DFT results

Al2PAs [R3m, #160], (11-20)-oriented surface, 9.9 Å slab by HSE06@PBE => computed direct band gap 2.002 eV
zinc-blende GaN [F-43m], (110) surface, 9.7 Å film by HSE06@PBE => computed direct band gap 2.633 eV [observed: bulk GaN (zincblende, F-43m): band gap = 3.24 eV (300 K, direct)]
CuPt-ordered AlGaAs2, (11-20)-oriented surface, 10.0 Å slab by HSE06@PBE => computed direct band gap 1.768 eV
SiSn [P6_3mc, #186], (11-20)-oriented surface, 6.3 Å film with H-terminated surfaces by HSE06@PBE => computed direct band gap 2.929 eV